We ran DFT (PBE) on PdNi3 (space group #12) and found that its volume is 12 Å^3/atom.